{"compound": "KWSbO6", "space_group": "Ima2, No. 46", "method": "r2SCAN meta-GGA", "electron effective mass [m0]": 2.10}